Simulation summary

1. Ru(0001) (clean) vs. a-TiO2 (4.1 OH nm⁻²), initial uptake of tetrakis(dimethylamido)titanium with no inhibitor, precursor gas at 10 Pa: transition-state theory on optB88-vdW//r2SCAN+rVV10 (no better than guessing on published processes) (remark: r2SCAN+rVV10 missed its lab check on sticking probabilities; first steps on ideal surfaces, not a film's selectivity; one patch of a glass that a learned potential made; this approach missed its lab check on selectivity; uptake on Ru(0001) may be too high; uptake on TiO2 may be too high) log10(R_Ru(0001)/R_TiO2) for uptake at 150 °C 0.0, log10(R_Ru(0001)/R_TiO2) for uptake at 250 °C 0.0, log10(R_Ru(0001)/R_TiO2) for uptake at 350 °C 0.0
2. hexafluoroacetylacetone (enol) adsorbed on Si(100)-(2×1), with one H on each dimer atom, molecular adsorbate, areal density 0.85 nm⁻²: r2SCAN+rVV10 (remark: at best metastable, as a reacted form is lower in r2SCAN+rVV10) slab deformation energy 0.00 eV, adsorbate deformation energy 0.01 eV, interaction energy between the deformed adsorbate and the deformed surface -0.38 eV, nonlocal dispersion component of E_ads -0.31 eV